Calculated properties

compound	case	functional	remark	electron binding energy of occupied level 1, numbered downward from the highest with degenerate levels taken together [eV]	electron binding energy of occupied level 2, numbered downward from the highest with degenerate levels taken together [eV]	electron binding energy of occupied level 3, numbered downward from the highest with degenerate levels taken together [eV]	electron binding energy of occupied level 4, numbered downward from the highest with degenerate levels taken together [eV]	electron binding energy of occupied level 5, numbered downward from the highest with degenerate levels taken together [eV]	electron binding energy of occupied level 6, numbered downward from the highest with degenerate levels taken together [eV]
gaseous OsO3	name: osmium trioxide	G0W0@ωB97X-D3(BJ)//ωB97X-D3(BJ)	not checked against measurements	11.2	13.3	13.3	15.8	16.0	17.3